Computed values

Within r2SCAN, Ca4RuSn (C2/c) is found to have a resistivity times mean free path along worst axis of 62.5 ×10⁻¹⁶ Ω m² and a spin polarisation of current of 24 %.
Within r2SCAN, Ti3Cu4Al2 (P-3m1) is found to have a resistivity times mean free path along worst axis of 39.8 ×10⁻¹⁶ Ω m².
Within r2SCAN, La4Mg3Zn (P4/mmm) is found to have a resistivity times mean free path along worst axis of 25.4 ×10⁻¹⁶ Ω m².
Zr2Ti4Co3C3 (C2/c) was studied in r2SCAN, where its resistivity times mean free path along worst axis equals 109 ×10⁻¹⁶ Ω m².
Within r2SCAN, Ni3Se8 (R-3) is found to have a resistivity times mean free path along worst axis of 33.7 ×10⁻¹⁶ Ω m² and a spin polarisation of current of 43 %.
Within r2SCAN+U, InPu2F8 (Cm) is found to have a resistivity times mean free path along worst axis of 394 ×10⁻¹⁶ Ω m² and a spin polarisation of current of 100 %.
Within r2SCAN, Ni2TeSe (Cm) is found to have a resistivity times mean free path along worst axis of 49.3 ×10⁻¹⁶ Ω m².
ZrAu2 (I4/mmm) was studied in r2SCAN, where its resistivity times mean free path along worst axis equals 42.5 ×10⁻¹⁶ Ω m².
Within r2SCAN, Sc6AuSb2 (P-62m) is found to have a resistivity times mean free path along worst axis of 57.8 ×10⁻¹⁶ Ω m² and a spin polarisation of current of 49 %.
La2CoCu3Ge4 (P-4m2) was studied in r2SCAN, where its resistivity times mean free path along worst axis equals 27.0 ×10⁻¹⁶ Ω m².
Within r2SCAN, Y3MgPd2CuAl2 (Amm2) is found to have a resistivity times mean free path along worst axis of 23.0 ×10⁻¹⁶ Ω m².
PdGe4 (P4/nbm) was studied in r2SCAN+rVV10, where its resistivity times mean free path along worst axis equals 12.6 ×10⁻¹⁶ Ω m².
Mg2VIr3 (Cmmm) was studied in r2SCAN, where its resistivity times mean free path along worst axis equals 80.9 ×10⁻¹⁶ Ω m².
PdAu2Sn3 (R-3c) was studied in r2SCAN, where its resistivity times mean free path along worst axis equals 13.6 ×10⁻¹⁶ Ω m².
Sc2Zn3Ge3 (Pmmm) was studied in r2SCAN, where its resistivity times mean free path along worst axis equals 14.0 ×10⁻¹⁶ Ω m².
Ag4Te3Se2 (C2/m) was studied in r2SCAN+rVV10, where its resistivity times mean free path along worst axis equals 137 ×10⁻¹⁶ Ω m².
Within r2SCAN, SrCuP2 (Cmcm) is found to have a resistivity times mean free path along worst axis of 211 ×10⁻¹⁶ Ω m².
GdHg3 (P6_3/mmc) was studied in r2SCAN, where its resistivity times mean free path along worst axis equals 16.9 ×10⁻¹⁶ Ω m².
Within r2SCAN, Sc4CoCu2 (Cmmm) is found to have a resistivity times mean free path along worst axis of 27.3 ×10⁻¹⁶ Ω m².
Within r2SCAN, Ni12ZnSb3 (P4/mmm) is found to have a resistivity times mean free path along worst axis of 36.9 ×10⁻¹⁶ Ω m² and a spin polarisation of current of 35 %.
Ba2ZnSn3 (Pmm2) was studied in r2SCAN, where its resistivity times mean free path along worst axis equals 56.8 ×10⁻¹⁶ Ω m².
Ti8MnPd3 (P4/mmm) was studied in r2SCAN, where its resistivity times mean free path along worst axis equals 66.4 ×10⁻¹⁶ Ω m².
Ti3TaAl2C2 (P3m1) was studied in r2SCAN, where its resistivity times mean free path along worst axis equals 40.6 ×10⁻¹⁶ Ω m².
Within r2SCAN, V3WMo8 (Immm) is found to have a resistivity times mean free path along worst axis of 8.58 ×10⁻¹⁶ Ω m².